| Compound | Space group | System | Functional | Remark | Substitutional energy [eV] |
|---|---|---|---|---|---|
| Sn2Pt4LaCa | P-6m2 | Cd on the Sn site (CdSn), 1 in 8 | DFT (r2SCAN) | - | 0.51 |
| A15 Nb3Te | - | Sc on the Nb site (ScNb), 1 in 24 | DFT (r2SCAN) | - | -0.19 |
| Ni3Mo4 | Cmmm | Mn on the Mo site (MnMo) (15-fold site), 1 in 16 | PET-OMat-S (machine-learned potential) | - | 0.20 |
| Ni2Zr2Si3 | P21/m | Ti on the Zr site (TiZr) (9-fold site), 1 in 8 | DFT (LDA) | doubtful: it includes the strain energy of another functional's geometry | 0.97 |